Calculated properties

TeSe5 (C2) / G0W0 with spin-orbit coupling / theoretical band-gap energy 1.33 eV